Simulation summary

Calculations on oxygen vacancy with 2 incorporated hydrogen atoms near the interface of amorphous HfO$_{2}$ on amorphous InGaZn$_{4}$O$_{7}$ (6.7 Å into the amorphous InGaZn4O7 from interface 1) with r2SCAN (remark: one site in one model; a lower structure may be missing; the passivant doesn't stay bonded at the defect; includes a wider rearrangement of the stack; not checked against measurements) yield a binding energy (positive if bound) relative to 2 separate atoms of interstitial H 5.8 Å into the amorphous InGaZn4O7 (Fermi level at the VBM of amorphous InGaZn4O7) of -0.29 eV, a binding energy (positive if bound) relative to 2 separate atoms of interstitial H 5.8 Å into the amorphous InGaZn4O7 (Fermi level at mid-gap of amorphous InGaZn4O7) of -0.29 eV and a binding energy (positive if bound) relative to 2 separate atoms of interstitial H 5.8 Å into the amorphous InGaZn4O7 (Fermi level at the CBM of amorphous InGaZn4O7) of -0.29 eV.